Computed values

compound; space group; system; functional; remark; A_iso(¹⁷⁷Hf) [MHz]; dipolar ¹⁷⁷Hf hyperfine coupling constant T (A∥ = a_iso + 2T) [MHz]
orthorhombic HfO2; Pca2_1, no. 29; Y_Hf, charge 0, spin 1/2, about C1 symmetry, nucleus: Hf with 7 O at 2.03 to 2.25 Å, 2.25 Å from the atom with the most spin; r2SCAN on HSE06 geometries; "a lower, rearranged state exists; the defect's images may have set the spin's place; the electron may be partly the host's own; the isotropic part lacks core polarization"; -9.20; 0.33